First-principles data

According to r2SCAN+rVV10, CsH2IS in Pmma has a computed min. direct gap (incl. SOC) of 3.87 eV.
According to r2SCAN+rVV10, Cs3LaNp2Se6 in C2/m has a volume per atom of 34.6 Å^3/atom.
At the r2SCAN+rVV10 shifted to the HSE06 gap level, Bi2Ca4O in P21/m shows a computed absorption onset energy minus bandgap of 0.25 eV, a photon energy at which the direct absorption coefficient reaches 10 μm⁻¹ of 1.90 eV, a linear absorption coefficient (direct transitions, 589 nm) of 18 per μm and a limiting efficiency of a 0.5-micrometre-thick solar cell based on the direct absorption spectrum of 15.2 %.
At the r²SCAN level, CdCsF6Sr in Imma shows an average partial charge on cesium by Bader partitioning of 0.94 e, an average partial charge on strontium by Bader partitioning of 1.73 e, an average partial charge on cadmium by Bader partitioning of 1.65 e and an average partial charge on fluorine by Bader partitioning of -0.72 e.
At the r²SCAN level, Sr3Rh3Ga8 in Immm shows a spectral extent of optical hyperbolicity of 0.00 eV and an absorptive part ε_2 of the interband dielectric function averaged from 800 to 2500 nm of 37.
According to r²SCAN, F8Li2SrTh in I-4 has a formation energy per atom of -3.98 eV/atom.
According to r²SCAN, Pd2Sc3 in P4/mbm has a worst-axis resistivity scaling figure of merit ρ_0 × λ of 29.5 ×10⁻¹⁶ Ω m².
According to r²SCAN, Li2NaS4V in I-42m has a ΔE_hull of 21 meV atom⁻¹, a cohesion energy of 3.83 eV/atom and a calculated density of 2.05 g/cc.
At the r2SCAN+rVV10 level, BaCu2Se6Te2 in P-1 shows a formation energy per atom of -0.45 eV/atom.
At the r²SCAN level, Au7SbSr2 in P-4m2 shows an ε″ (interband, 3 eV) of 7.3 and an ε″ (interband, 5 eV) of 5.7.
At the r2SCAN+rVV10 shifted to the HSE06 gap level, Cs2PS5 in P-1 shows a photon energy at which the direct absorption coefficient reaches 1 μm⁻¹ of 3.28 eV, a computed absorption onset energy minus bandgap of 0.04 eV, a photon energy at which the direct absorption coefficient reaches 10 μm⁻¹ of 4.16 eV, a linear absorption coefficient (direct transitions, 589 nm) of 0.00 per μm and a limiting efficiency of a 0.5-micrometre-thick solar cell based on the direct absorption spectrum of 2.3 %.
According to r²SCAN, Ga4NiPt2Sr in R-3m has a 4p-projected electron count per Ga site in the occupied bands of 2.3 and a normalized first moment of the occupied Ga 4p projected density of states about E_F of -3.83 eV.